Computed values

According to detailed balance with unit sticking on optB88-vdW//rev-vdW-DF2, adsorbed SiH3OC(CH3)(CHC(CH3)(O)) on PtSi(011) (Si termination, lattice parameters b < a < c) (remark: the same calculation in rev-vdW-DF2 missed its lab check on binding energies; a lower, chelated state may have been missed) has a log10(k_d/s⁻¹) for desorption at 200 °C of -8.5, a log10(k_d/s⁻¹) for desorption at 300 °C of -3.8 and a log10(k_d/s⁻¹) for desorption at 400 °C of -0.4.
According to r²SCAN+rVV10, the ligand transfer O* + CF4 → O-CF3* + F*, which hands F to a top Hf atom (originally bonded to 6 O) on unmodified (-111) face of monoclinic-phase HfO2 (1.31 nm² surface cell) (remark: not checked against measurements) has an activation barrier relative to the adsorbed state of 2.00 eV, a relative energy of the transition state, with the separated reactants as zero of 1.57 eV, an activation energy of the reverse reaction of 3.79 eV and an overall barrier (largest rise from any state to a later one) of 2.00 eV.
At the ωB97M-V//ωB97X-D3(BJ) level, the gas-phase dissociation LaMe⁻ → La⁻ + CH3 (remark: not checked against measurements; an atom's spin-orbit lowering may be too small) shows an energy of dissociation at 0 K of 2.99 eV.
At the B3LYP-D4/C-PCM level, the third transition state in the aqueous cleavage of the Si-O bond of SiF2-O in the ring SiF2O(SiH2O)3 (a cluster model of SiO2) by water (3 further explicit waters, in pure water, associative path; at this point: Si-O breaks and H transfer) shows a d(Si–O) for the bond to the leaving group of 1.939 Å and an absolute value of the imaginary frequency of 359 cm^-1.
According to ωB97M-V//ωB97X-D3(BJ), gaseous Re(OH) (name: hydroxorhenium) has an energy of the relaxed cation relative to the cation at the neutral geometry of -0.05 eV and an anion energy change on optimisation from the neutral molecule's geometry of -0.24 eV.
According to LAK on r²SCAN geometries, InP (F-43m) at a substitutional O doping level of 7.3×10²⁰ cm⁻³ (P-site dopant fraction x = 3.7%) (periodically arranged neutral impurities, cell dimensions from r2SCAN+rVV10 for the undoped crystal, no spin-orbit interaction) (remark: not checked against measurements; its carriers are neither clearly free nor bound) has a calculated VBM-referenced mean energy of the in-gap impurity band (IB) of 1.25 eV, a calculated low-energy edge of the impurity band in the forbidden gap, measured from the VB top of 0.45 eV, a calculated in-gap impurity band top (VBM = 0) of 1.56 eV, an occupancy of the in-gap impurity band of 50 %, a fraction of the in-gap impurity band localized on O of 7 % and a weight of the in-gap impurity band on the neighbors of O of 43 %.
At the r²SCAN+rVV10 level, the etch step (*GeH)(*Si)2SiF + HF(g) + H2O(g) → (*Si)2SiF2 + *GeH2 + H2O(g) (HF breaking the Si-Ge dimer bond, with H2O as the proton's relay) on (2×1)-reconstructed Si0.5Ge0.5(100) surface with each dimer atom terminated by one hydrogen atom (target Si bound before the step to F at 1.62 Å, Ge at 2.46 Å and two Si neighbours at 2.35 and 2.36 Å, 2.46 Å bond severed, in-plane cell area 1.22 nm²) (remark: one random arrangement of the alloy) shows a zero-point energy correction to the barrier relative to the adsorbed reactant of -0.04 eV, a zero-point energy correction to the TS energy with respect to the isolated reactants of 0.12 eV, a ZPE correction to the coadsorption energy of both molecules before reaction of 0.16 eV and a ZPVE term in ΔE_r (sep. reactants → sep. products) of 0.03 eV.
According to r2SCAN, interstitial hydrogen in amorphous indium gallium zinc oxide (In:Ga:Zn = 2:2:1) (simulation cell of 168 atoms, sample ID 3, Fermi level at the conduction band bottom, energies vs. ½H2) (remark: a learned potential made the glass; not checked against measurements; includes a lasting rearrangement of the glass) has a formation energy of a hydroxyl with two nearby trapped electrons at the most stable site in charge state -1 of 0.05 eV.
At the rev-vdW-DF2 level, W in place of one Ni atom 4.4 Å below the Ni-terminated δ-Ni2Si(100) surface (axes b < a < c) (remark: this method missed its lab check on pure metals; the clean slab may be magnetic) shows a ΔE for host + W(s) → host with W replacing one Ni + Ni(s, ferromagnetic) of 1.52 eV.
According to HSE06 on r²SCAN geometries, an O atom (bonded to 1 Ga and 3 Zn; 2.54 Å from the defect) at interstitial H (charge +1; as a hydroxyl; nearest metals Ga at 2.4 Å, Zn at 2.4 Å, Zn at 2.6 Å, Ga at 3.2 Å and Zn at 3.4 Å) in amorphous InGaZnO_x (In/Ga/Zn molar ratio 1/3/6) (remark: such values missed their lab check; a learned potential made the glass; the sign means little, as η is near 1) has a ¹⁷O C_Q of 3.59 MHz.
According to r²SCAN+rVV10, the removal of one surface atom as AgI(g) on clean Ag(111) surface after uptake of 4.6 I atoms/nm² (0.86 nm² surface cell) (remark: not checked against measurements; an upper bound) has a lowest removal energy found among the sites, with any ligands supplied by the surface of 3.93 eV.
At the r²SCAN ΔSCF on r²SCAN+rVV10 geometries level, a Cl atom (in Cl2Si; bonded to Si; one of 2 alike) of the adsorbed product of the step O-Si(nPr)Cl2* + H → O-SiCl2* + C3H8 (earlier: Si(nPr)Cl3 binds at O-H and loses Cl as HCl) on SiO2(101) (α-cristobalite, single SiOH: 4.9 nm⁻²) (areal coverage of 0.61 per square nanometer) (remark: its lab check passed, but had no case like this; the product may have lower forms) shows an E_B(Cl 2p3/2) (adsorbate-free surface E_vac = 0, calibrated to one experimental line) of 205.78 eV.
According to HSE06 (relaxed in HSE06), the fluorine-on-oxygen substitutional defect in amorphous indium-gallium-zinc oxide (In:Ga:Zn molar ratio of 1:3:2) (site average) (remark: a learned potential made the glass; not checked against measurements; some of its traps are shallow in r2SCAN, and may ionise in a larger cell) has an E_c − ε(-/+) of -0.28 eV.
According to ωB97M-V//ωB97X-D3(BJ), the gas-phase DEA reaction VO2F + e⁻ → VOF + O⁻ (remark: not checked against measurements; unsure, as CCSD(T) disagrees) has a thermodynamic energy threshold E_thr at 0 K of 3.63 eV.
According to r²SCAN ΔSCF on r²SCAN+rVV10 geometries, a surface Ru atom (bonded to 9 Ru, and to O of the adsorbate; 1.2 Å below the adsorbate-free surface's top heavy atom) beside intact adsorbed Si(OEt)4 on (2×2)-O/Ru(0001) (0.25 ML, hcp hollow) (areal coverage of 0.99 per square nanometer) (remark: its lab check passed, but had no case like this) has a Ru 3d5/2 BE (vs. E_F, one-point calibration to experiment) of 279.59 eV, a ruthenium 3d5/2 core-electron binding energy shift (ΔCEBE) from the same level in the substrate of -0.40 eV, a Ru 3d5/2 BE shift from the substrate line (initial-state part only) of -0.34 eV and a relaxation contribution to the Ru 3d5/2 chemical shift with respect to the substrate peak of -0.06 eV.
According to r²SCAN with half a core hole, an O atom (neighbours Zn at 1.98 Å (which has 4 O), Zn at 2.03 Å (4 O), In at 2.15 Å (5 O), In at 2.28 Å (4 O); 2.82 Å from the defect) at an O vacancy (charge 0; the missing O was bonded to 2 In and 2 Zn; nearest metals In at 2.1 Å, Zn at 2.1 Å, Zn at 2.6 Å, In at 3.2 Å and In at 3.5 Å) in amorphous InGaZnO_x (In/Ga/Zn molar ratio 4/2/3) (remark: such values missed their lab check; a learned potential made the glass; it may ionize in a larger cell; includes a lasting rearrangement of the glass) has an O K-edge onset energy relative to that of the same atom in the defect-free cell of -0.80 eV and an O K-edge absorption centroid shift relative to the same atom without the defect of -0.40 eV.